Calculated properties

r2SCAN predicts that FeNiBe6 (Pmmm) has a shear modulus of 104 GPa and a Young's modulus E of 255 GPa.